First-principles data

compound & space group & system & theory & remark & result \\
\hline
InCr$_2$ (110) & I4/mmm & 8.5 Å film & DFT-LDA & - & density of states within about 0.2 eV of the Fermi level 0.744 states/eV per atom \\
rutile VO$_2$ (001) & - & 5.7 Å film & GGA-PBE & - & density of states within about 0.2 eV of the Fermi level 0.501 states/eV per atom; spin polarisation near the Fermi level 99.23 %; largest spin moment on one atom 0.836 μB \\
InLi$_3$ (110) & Fm-3m & 4.7 Å film & GGA-PBE & doubtful & density of states within about 0.2 eV of the Fermi level 0.447 states/eV per atom \\
CrMoSi$_2$ (001) & P2$_1$ & 4.7 Å film & r²SCAN & doubtful: the average over energy may be far from the value at the Fermi level itself, and can even change the other way & density of states within about 0.2 eV of the Fermi level 0.791 states/eV per atom \\
Zr$_3$C$_2$N (10-10) & P-31m & 14.6 Å film & GGA-PBEsol & - & density of states within about 0.2 eV of the Fermi level 0.413 states/eV per atom \\
Co$_5$Ir (010) & Cmmm & 21.0 Å film & GGA-PBEsol & - & density of states within about 0.2 eV of the Fermi level 1.481 states/eV per atom; spin polarisation near the Fermi level -31.79 %; largest spin moment on one atom 1.762 μB \\
Al$_2$GaCa$_3$Sb (100) & Imm2 & 6.5 Å film & GGA-PBE & - & density of states within about 0.2 eV of the Fermi level 0.436 states/eV per atom \\
VRu$_3$Zr$_3$Si$_2$ (10-10) & P-62m & 5.7 Å film & r²SCAN & - & density of states within about 0.2 eV of the Fermi level 0.964 states/eV per atom \\
cubic NbC (110) & - & 6.3 Å film & r²SCAN & doubtful & density of states within about 0.2 eV of the Fermi level 0.421 states/eV per atom \\
AlCoTi$_4$N$_2$ (11-20) & P-6m2 & 5.9 Å film & GGA-PBEsol & - & density of states within about 0.2 eV of the Fermi level 0.707 states/eV per atom; spin polarisation near the Fermi level -8.81 %; largest spin moment on one atom 0.787 μB \\
Al$_4$CuRu (100) & I422 & 9.0 Å film & GGA-PBE & - & density of states within about 0.2 eV of the Fermi level 0.568 states/eV per atom \\
RuCoSi2 & P21 & (001) surface, 4.6 Å film & GGA-PBEsol & - & density of states within about 0.2 eV of the Fermi level 0.732 states/eV per atom; spin polarisation near the Fermi level -5.43 %; largest spin moment on one atom 0.082 μB \\
Heusler FeCo$_2$Si & - & - & DFT-LDA & doubtful & density of states within about 0.2 eV of the Fermi level 1.082 states/eV per atom; spin polarisation near the Fermi level -62.15 % \\
C54 TiSi$_2$ (010) & Fddd & 10.3 Å film & GGA-PBE & - & density of states within about 0.2 eV of the Fermi level 0.576 states/eV per atom \\
PdAuSn2 & - & (10-10) film, about 15 Å thick & GGA-PBEsol & - & density of states within about 0.2 eV of the Fermi level 0.456 states/eV per atom \\
Ge$_2$WCrTe$_6$ & R3 & two-dimensional crystal, 1 layer & DFT-LDA & - & density of states within about 0.2 eV of the Fermi level 0.841 states/eV per atom; spin polarisation near the Fermi level 0.28 %; largest spin moment on one atom 2.920 μB \\